First-principles data

## Cs₃KPb₄O₆ (R3)
HSE06 results
calculated band gap: 2.57 eV

## LiScPtSn (F4̄3m), (001) biaxial strain, ε = +2%
HSE06 results
calculated band gap: 0.99 eV

## In₂HfZn₃ (P4/mmm)
mBEEF results
calculated band gap: 0.00 eV

## Au₂SiTe₃ (Cmc2₁)
r2SCAN+D3(BJ) results
calculated band gap: 0.95 eV

## Ti₂S (P3̄m1), cell parameters taken from Hf₂S
HSE06 results
calculated band gap: 0.00 eV
measured: unstrained Ti2S (Pnnm): band gap 0 eV (metallic, no gap)

## Sn₂S₃Se (Ima2), -3% biaxial strain in (001), no Poisson relaxation
LDA+SOC results
calculated band gap: 0.43 eV

## In₂Al₂P₃Sb (R3m)
r2SCANh results
calculated band gap: 1.36 eV

## V₄Fe₅CoAl₂ (I4/mmm)
PBEsol results
calculated band gap: 0.00 eV